Computed values

| crystal | symmetry | system | method | surface energy [J/m²] |
|---|---|---|---|---|
| KNbMoO6 | P41 | (110) surface | r2SCAN+rVV10 | 0.7 |